Computed values

* hydroxylated monoclinic ZrO2 (001) facet with 7.5 μ-OH groups per nm², surface Zr atom (bonded to 6 O, and to Cl of the adsorbate; 1.1 Å below the adsorbate-free surface's top heavy atom) beside the adsorbed product of the step O-H* + AlCl3 → O-AlCl2* + HCl, surface coverage 0.93 nm⁻²: r2SCAN ΔSCF on r2SCAN+rVV10 geometries (remark: its lab check passed, but had no case like this; its calibration, in a metal, may not carry over; the product may have lower forms; less sure for a transition metal in a compound) Zr 3d5/2 BE (vs. E_vac of the adsorbate-free surface, one-point calibration to experiment) 186.62 eV
* OH-terminated anatase TiO2(001) (4.7 terminal OH nm⁻²), Zr atom (in C11H24N3Zr; bonded to 3 N and 5 C, and to O of the surface) of reacted ZrCp(NMe2)3 (turned into C11H24N3Zr (with H from the slab, on O)), surface coverage 0.78 nm⁻²: PBEsol ΔSCF on r2SCAN+rVV10 geometries (remark: its lab check passed, but had no case like this; the real surface's full reconstruction is left out; its calibration, in a metal, may not carry over; other products may be lower; less sure for a transition metal in a compound) Zr 3d5/2 BE (vs. E_vac of the adsorbate-free surface, one-point calibration to experiment) 185.62 eV
* clean cubic TaN(100) in a distorted geometry, Zr atom (bonded to 4 Cl, and to N and 2 Ta of the surface) of intact adsorbed ZrCl4, surface coverage 0.65 nm⁻²: RPBE ΔSCF on r2SCAN+rVV10 geometries (remark: its lab check passed, but had no case like this; the thin slab distorts; the surface is metastable, as it has a lower form; the slab is probably too thin, so it may be 0.4 eV off; its calibration, in a metal, may not carry over; less sure for a transition metal in a compound) Zr 3d5/2 binding energy (referenced to the Fermi level, calibrated to one measured line) 179.88 eV
* amorphous Si2N2O surface with NH2, OH and NH densities of 1.7, 3.4 and 3.4 nm⁻², respectively, Zr atom (bonded to 4 Cl, and to 2 N of the surface) of intact adsorbed ZrCl4, surface coverage 0.85 nm⁻²: PBEsol ΔSCF on r2SCAN+rVV10 geometries (remark: its lab check passed, but had no case like this; one small patch, and a learned potential made the glass; the surface is metastable, as it has a lower form; its calibration, in a metal, may not carry over; less sure for a transition metal in a compound) Zr 3d5/2 BE (vs. E_vac of the adsorbate-free surface, one-point calibration to experiment) 186.96 eV